## tetragonal Li2Ba4Si4O12Te in I-42m
r²SCAN results
bulk modulus: 61 GPa

## hexagonal WOs3B6 in P-6m2
r²SCAN results
bulk modulus: 350 GPa

## tetragonal Ta3Co2Hg2 in I4/mmm
r²SCAN results
bulk modulus: 139 GPa

## PtTi4Te8 in P-3m1
r²SCAN results
bulk modulus: 51 GPa

## CsC8Te in P-1
r2SCAN+rVV10 results
bulk modulus: 69 GPa

## rhombohedral AgMo7Te3Se11 in R3
r2SCAN+rVV10 results
bulk modulus: 39 GPa

## monoclinic BeGa2Al2O7 in P21
r²SCAN results
bulk modulus: 222 GPa

## monoclinic GaAlO3 in C2/m
r²SCAN results
bulk modulus: 194 GPa

## CaGa2O4 in Fd-3m
r²SCAN results
bulk modulus: 166 GPa

## Rh3In6Te in Fmm2
r²SCAN results
bulk modulus: 101 GPa

## rhombohedral La6MoO12 in R-3
r²SCAN results
bulk modulus: 130 GPa

## rhombohedral Cd2AlTaO6 in R3
r²SCAN results
bulk modulus: 170 GPa

## tetragonal BaPt5Si in P4/mmm
r²SCAN results
bulk modulus: 143 GPa

## monoclinic Ir7CuGe8 in Pm
r²SCAN results
bulk modulus: 178 GPa

## tetragonal BaCeO2(O2) in P42/mmc
r²SCAN results
bulk modulus: 121 GPa

## W7ReSi4 in P4/mmm
r²SCAN results
bulk modulus: 283 GPa

## orthorhombic SrAu2SnSe4 in C2221
r²SCAN results
bulk modulus: 30 GPa

## hexagonal Ta3Se4 in P63/m
r²SCAN results
bulk modulus: 83 GPa

## rhombohedral CdIn4Sb4Se in R3m
r2SCAN+rVV10 results
bulk modulus: 46 GPa

## cubic Ba2YPaO6 in Fm-3m
r2SCAN+rVV10 results
bulk modulus: 131 GPa

## orthorhombic Ta3Co3GaSiAs in C222
r²SCAN results
bulk modulus: 207 GPa

## RbKPd4 in F-43m
r²SCAN results
bulk modulus: 69 GPa

## cubic OsAl in Pm-3m
r²SCAN results
bulk modulus: 256 GPa

## hexagonal Mn2Co5Ir9 in P-6m2
r²SCAN results
bulk modulus: 256 GPa

## CaLa3N in Pm-3m
r2SCAN+rVV10 results
bulk modulus: 49 GPa

## rhombohedral ScHfN2 in R-3m
r²SCAN results
bulk modulus: 244 GPa

## MgTe in Pm-3n
r²SCAN results
bulk modulus: 29 GPa

## trigonal Se8S in P3121
r²SCAN results
bulk modulus: 13 GPa

## In2SnO4 in Fd-3m
r²SCAN results
bulk modulus: 132 GPa

## Hg2Mo3I7Cl in P-1
r2SCAN+rVV10 results
bulk modulus: 12 GPa

## double perovskite Ba2MnMoO6
r2SCAN+U results
bulk modulus: 133 GPa

## Ca4P2O in I4/mmm
r²SCAN results
bulk modulus: 67 GPa